excess Mo atom in non-crystalline Zr$_2$Al$_2$O$_7$, mean over cells' lowest sites / r²SCAN (remark: not checked against measurements; a learned potential made the glass) / (6+/5+) transition level above the valence band 0.43 eV / (5+/4+) transition level above the valence band 0.97 eV / (4+/3+) transition level above the valence band 1.77 eV / (3+/2+) triple donor level above the valence band 2.82 eV / (2+/+) double donor level above the valence band 3.14 eV / (+/0) donor level above the valence band 3.31 eV
a-Al$_2$O$_3$ (7.2 OH/nm²), reaction Mo(cht)(CO)3 → Mo(cht)(CO)2* + CO (Mo(cht)(CO)3 = tricarbonyl(cycloheptatriene)molybdenum) at a full inhibitor layer of bis(dimethylamino)dimethylsilane (bound by SiMe2(NMe2)2 + H* → SiC4H12N* + C2H7N; 1.8 per nm²), 1.11 nm² cell / r²SCAN+rVV10 (remark: not checked against measurements; from a constrained structure, not a true saddle; one patch of a glass that a learned potential made; the constraint may raise the top; the slab has a lower form) / E$_{TS}$ − E(separated reactants) 1.68 eV / activation barrier from the adsorbed state 2.36 eV / increase in TS energy caused by the inhibitor, relative to the uninhibited surface, each at its best site 1.49 eV
Ti/NiAl(110), CsCl-type substrate, one adsorbed Ti atom per cell, 93 Å² surface cell / r²SCAN (remark: not checked against measurements) / share of surface-reflected electrons that conserve k∥ 0.57 / interband share of electron reflection 0.10
In-Ga-Zn oxide (amorphous, 5:1:6 metal atomic ratio), O atom (bonded to 2 In, 1 Ga and 1 Zn; 3.27 Å from the defect) at an O vacancy holding one H (charge +1; as H on metal; the missing O was bonded to 4 In; nearest metals In at 1.9 Å, In at 2.3 Å, In at 2.3 Å, In at 2.4 Å and In at 3.8 Å) / LAK on r²SCAN geometries (remark: such values missed their lab check; a learned potential made the glass; the sign means little, as η is near 1) / ¹⁷O NMR quadrupolar coupling parameter C_Q 2.35 MHz
Se-substitutional Zr in freestanding ML 1T-ZrSe$_2$ / dielectric-dependent range-separated hybrid r²SCAN (remark: depends on the cell's size; the same atoms are lower as another defect; such values missed their lab check) / (0/−) acceptor level above the valence band 1.57 eV / (0/−) acceptor level below the conduction band 0.25 eV / (0/-1) charge transition level relative to the vacuum level -4.93 eV
Co(CH3CH(CH3)NC(CH2)NCH(CH3)CH3)(iPr-amd) adsorbed on Si-terminated CoSi2(111), iPr-amd: N,N'-diisopropylacetamidinate / rev-vdW-DF2 / Bader net charge Q$_{ads}$ -1.41 e / ΔΦ (after minus before adsorption) at one adsorbate per 1.49 nm² -1.75 eV / highest adsorbate normal-mode frequency (harmonic approximation) 3097 cm⁻¹
In-Ga-Zn oxide (amorphous, 1:3:2 metal atomic ratio), Ga atom (bonded to 4 O; 3.95 Å from the defect) at an O vacancy holding one H (charge -1; as H on metal; the missing O was bonded to 1 In, 1 Ga and 1 Zn; nearest metals Zn at 1.8 Å, In at 2.3 Å, Ga at 2.8 Å, Zn at 3.2 Å and Ga at 3.5 Å) / r²SCAN (remark: not checked against measurements; a learned potential made the glass; metals trap two of the electrons, and in HSE06 such forms are almost never as stable as charge +1; includes a lasting rearrangement of the glass; without the cell's charged background, about 0.2 eV higher per unit of positive charge; with the core hole its sign may differ) / Ga 1s binding energy shift without final-state effects, relative to the Ga average in the defect-free film 0.40 eV / ΔE$_B$(Ga 1s, initial state) with respect to the same site in the defect-free cell 0.17 eV
F on O's site in amorphous In-Zn oxide (In:Zn = 1:5), at an O site originally bonded to Zn at 1.93 Å, Zn at 1.99 Å, Zn at 2.04 Å, Zn at 2.07 Å, Fermi level at the conduction band minimum, against ½F2 and ½O2 / HSE06 (relaxed in HSE06) (remark: a learned potential made the glass; not checked against measurements; one site in one model; in a larger cell the conduction band may take its electrons) / defect formation energy, q = -1 0.95 eV
amorphous InGaZnO4, O atom (bonded to 1 In, 1 Ga and 2 Zn at 1.90 to 2.17 Å) (the higher in coupling of 2 such), defect-free, quenched sample 5 / r²SCAN with semicore states (remark: such values missed their lab check; a learned potential made the glass) / ¹⁷O NMR quadrupolar coupling parameter C_Q -2.88 MHz
Ge cluster model Ge(OH)$_3$-GeH$_3$ undergoing Ge-Ge oxidation by peroxyacetic acid in water, 3 further explicit waters, etchant at 1 mol/L, multistep oxidation / ωB97M-V/C-PCM//B3LYP-D4 (remark: this method missed its lab check) / ΔG of the reactant complex vs. separated reactants (25 °C) 20.2 kJ mol⁻¹ / G(TS1) − G(separated reactants) for Ge–O formation at 25 °C 72.7 kJ mol⁻¹ / Gibbs free energy of the intermediate (adduct) relative to the separated reactants at 25 °C 69.8 kJ mol⁻¹ / Gibbs free energy of TS2 (Ge–O bond formation, Ge–Ge and O–O bond cleavage) relative to the separated reactants at 25 °C 127.3 kJ mol⁻¹ / G(product complex) − G(separated reactants) at 25 °C -351.8 kJ mol⁻¹
the gas-phase dissociative ionization e⁻ + SnH2(vinyl) → SnH(vinyl)⁺ (rearranged) + H + 2 e⁻ / PBE0-D3(BJ)//ωB97X-D3(BJ) (remark: not checked against measurements) / thermodynamic energy threshold E$_{thr}$ at 0 K 8.39 eV
alpha-quartz silica, interstitial Ir, net spin 2 μB at charge +1 and 1 μB at charge 0, in a metastable form at charge +1 / HISS (remark: this method missed its lab check) / (+/0) donor level above the valence band 5.06 eV / (+/0) donor level below the conduction band 3.92 eV
bare Pt(111), one impact of a neutral 6.8 eV Xe atom, incident at 45° from the normal, on a line that passes 0.94 Å from Pt at the top and 1.90 Å from Pt at the top, slab at 0 K / r²SCAN molecular dynamics (remark: one trajectory, not a mean) / final kinetic energy E$_k$ of the atoms left behind after a 411 fs simulation 0.89 eV / net potential energy gained by the end of the 411 fs simulation 0.99 eV / energy transferred to the surrounding solid, modelled by damping, over the full 411 fs trajectory 0.77 eV
splitting of a free MoClBr$_4$ molecule into neutral MoBr$_4$ and Cl fragments / r²SCAN-D4//ωB97X-D3(BJ) (remark: not checked against measurements) / BDE(0 K) 2.00 eV
a-Ta$_2$O$_5$ (4.7 OH/nm²), reaction O-[C4H12NSi]* + HfCl4 → O-HfCl3* + [C4H12NSi]Cl at a full inhibitor layer of bis(dimethylamino)dimethylsilane (bound by SiMe2(NMe2)2 + H* → SiC4H12N* + C2H7N; 3.1 per nm²), less one molecule per cell,, 1.27 nm² cell / ωB97M-V//r²SCAN+rVV10 (remark: not checked against measurements; one patch of a glass that a learned potential made; the slab has a lower form) / E$_{TS}$ − E(separated reactants) 0.42 eV / reaction energy from the separated reactants to the adsorbed products -0.84 eV
gas-phase dissociative electron attachment e⁻ + tBuNH2 → (CH3)2CNH2⁻ + CH3, parent molecule: tert-butylamine / ωB97M-V//ωB97X-D3(BJ) (remark: not checked against measurements) / thermodynamic energy threshold E$_{thr}$ at 0 K 3.76 eV
MgO (space group Fm-3m), interstitial Cl / r²SCAN (remark: the guest may have taken a host atom's site) / net atomic charge of Cl from Bader analysis, defect charge state +1 -0.94 e
bare Rh(111), surface Rh atom (bonded to 9 Rh, and to C of the adsorbate; 0.1 Å above the adsorbate-free surface's top heavy atom; one of 6 alike) beside reacted W(CO)6 (split into C4O4W (on Rh) and 2 × CO (on Rh)), coverage 1.01 per nm² / PBEsol ΔSCF on r²SCAN+rVV10 geometries (remark: its lab check passed, but had no case like this; other products may be lower) / rhodium 3d5/2 electron binding energy below the Fermi level after calibration against a single experimental peak 306.86 eV / Rh 3d5/2 core-level shift with respect to the substrate line -0.36 eV
free-standing (001) slab of polar orthorhombic (Pca21) ZrO$_2$ with 6 cation layers, polar axis c, with 1 NH3 taken up on each face per 27 Å² cell, faces named by its polarization as cut / r²SCAN on r²SCAN+rVV10 geometries (remark: not checked against measurements; the film left that phase as it relaxed, and what it became depends on the search) / surface excess energy per unit area relative to the parent crystal and gaseous NH$_3$ at 0 K, averaged over both sides 0.886 J/m2 / energy with respect to the bulk monoclinic (P21/c) phase and isolated NH$_3$ at 0 K 295.9 meV per cation
HCl-modified H:Si$_{0.5}$Ge$_{0.5}$(100)-(2×1) (3.3 added HCl/nm², originally one H per dimer atom), recoil ejection of GeH2 from the surface, kick along the outward normal to the group GeH2 as a whole, which has 2 Ge-Ge bonds to the surface and whose Ge lies 3.37 Å below the highest atom, 1.22 nm² cell at 0 K, one trajectory after a recoil of 5.147 eV / r²SCAN molecular dynamics / GeH$_2$ kinetic energy perpendicular to the surface at 249.87 fs 0.34 eV / GeH$_2$ kinetic energy perpendicular to the surface at 304.87 fs 0.35 eV / GeH$_2$ kinetic energy perpendicular to the surface at 355.47 fs 0.37 eV / GeH$_2$ kinetic energy perpendicular to the surface at 406.07 fs 0.38 eV
a-C:H network whose H atomic fraction is 36% (represented by C$_{96}$H$_{54}$), reaction C=C + H2O → C(OH)-CH of one molecule with one C=C bond, at one 1.37 Å bond picked for a low product, with the attacked C bonded to 1 H and 2 C, and the double bond's other C to 3 C at angles of 108° and 127° to the bond / r²SCAN+rVV10 (remark: not checked against measurements; the glass is a bond-switching model) / pre-reactive complex energy relative to the separated reactants (free molecule and empty glass) -0.40 eV
thermal ALD of Ru on Ru(10-15) from Ru(CH2CHCHCH2)(PhEt), then NH3, doses: 10 Pa for 2 s then 100 Pa for 10 s, with 5 s purges, PhEt: ethylbenzene / a mean-field microkinetic model on RPBE//rev-vdW-DF2 (worse than guessing on published processes) (remark: this model missed its lab check; every site acts as a step edge in the model; the precursor already loosens a ligand as it lands; the model has no sink for the precursor's carbon, so any that stays limits growth) / lower limit of the ALD temperature window (scanned from 50 to 400 °C) 350 °C
Cl-terminated ($\bar{1}$11) surface of monoclinic HfO$_2$ with 9.2 Cl atoms per nm², reaction HfBr3* + Cl* → Hf vacancy + HfClBr3(g) at a top Hf atom (originally bonded to 4 O and 3 Cl), 1.31 nm² cell / HSE06-D3(BJ)//r²SCAN+rVV10 (remark: not checked against measurements; includes the strain of a crowded layer; may include a rearrangement of the surface) / desorption energy (E$_{des}$) of the etch product 1.87 eV
amorphous Al2O3 on amorphous Si3N4, O atom (bonded to 3 Al at 1.77 to 1.93 Å; 1.1 Å into the amorphous Al2O3 from the interface) in a stack / HSE (remark: one small model of the interface) / q_O (IAO, ground state) -0.89 e
gas-phase reaction [Sn(OMe)2]2 → 2 Sn(OMe)2 / a collision-limit estimate on ωB97M-V//PBE0-D3(BJ) (remark: not checked against measurements) / common logarithm of an upper bound on the high-pressure-limit rate constant in s⁻¹ at 200 °C 0.4 / common logarithm of an upper bound on the high-pressure-limit rate constant in s⁻¹ at 300 °C 3.8 / common logarithm of an upper bound on the high-pressure-limit rate constant in s⁻¹ at 400 °C 6.1
β-Si$_3$N$_4$ (0001) facet functionalized with NH$_2$ at 6.0/nm² and NH at 6.0/nm², Cl atom (in Cl2H2NZr; bonded to Zr; accepting an H bond from N; Cl-Zr 2.56 Å) of the adsorbed product of the step N-ZrCl3* + NH3 → N-ZrCl2(NH2)* + HCl (earlier: ZrCl4 binds at N-H and loses Cl as HCl), coverage 0.67 per nm² / HSE06 ΔSCF on r²SCAN+rVV10 geometries (remark: not checked against measurements; the product may have lower forms) / chemical shift ΔE$_b$ of the chlorine 2p3/2 binding energy relative to chlorine bonded to zirconium in ZrCl$_4$ vapour -4.42 eV
diamond cubic Si (space group Fd-3m), W on Si's site, net spin 2 μB at charge 0 and 1 μB at charge -1 / DD-r²SCAN (remark: such values missed their lab check) / relaxation energy in charge state 0, from the equilibrium geometry of charge state -1 0.05 eV / Huang–Rhys factor on the q = 0 potential energy surface, starting from the q = -1 structure 1.5 / effective vibrational energy ħΩ of the charge 0 state along the 0/-1 configuration coordinate 35 meV / relaxation energy in charge state -1, from the equilibrium geometry of charge state 0 0.05 eV / Huang–Rhys factor on the q = -1 potential energy surface, starting from the q = 0 structure 1.4 / effective vibrational energy ħΩ of the charge -1 state along the 0/-1 configuration coordinate 35 meV
NbNiTe5 (space group Cmcm), r2SCAN structure, axes a < b < c / r²SCAN + SOC + Boltzmann transport with a constant mean free path (remark: the same calculation in r2SCAN missed its lab check; without dispersion, so weakly bound layers or chains may lie too far apart; so anisotropic that a polycrystal's value can lie far from the mean) / apparent carrier conc. n$_{Hall}$ at 295 K (from magnitude of avg. R$_H$) 0.684 ×10²² cm⁻³ / Hall-effect mobility at 295 K per nm of carrier mean free path 2.26 cm²/(V s)
wurtzite AlN with Sc on 25% of the cation sites, (0001) film at -1% biaxial strain, one quasi-random Al36Sc12N48 cell, uniform polarization reversal through the layered hexagonal structure / LDA (remark: the same calculation in r2SCAN+rVV10 missed its lab check; real films switch at far lower fields) / intrinsic coercive field for forward switching, from the steepest slope of the energy path 29.0 MV/cm / theoretical intrinsic coercivity from the steepest slope of the polarization-reversal path, backward 28.6 MV/cm
germanium–ruthenium neutral-atom pair in isolation, lowest electronic state found, relative to the separate atoms / scalar-relativistic r²SCAN (remark: not checked against measurements) / energy relative to the separated atoms at R = 1.3 Å 36.15 eV / energy relative to the separated atoms at R = 1.4 Å 21.30 eV / energy relative to the separated atoms at R = 1.5 Å 11.86 eV / energy relative to the separated atoms at R = 1.6 Å 5.539 eV / energy relative to the separated atoms at R = 1.8 Å -0.917 eV / energy relative to the separated atoms at R = 2 Å -3.149 eV
Ni adatom on free-standing 1L 1H-TaS$_2$ with one top-face S atom exchanged for O, where it lands from below / rev-vdW-DF2 (remark: the same calculation in r2SCAN+rVV10 missed its lab check) / z − z$_{mid}$, with z$_{mid}$ the mid-plane of the sheet -1.78 Å
PtAl (space group P2$_1$3) / r²SCAN (remark: not checked against measurements) / bulk ballistic conductance per unit area along [111] at 300 K 0.202 ×10¹⁵ S/m²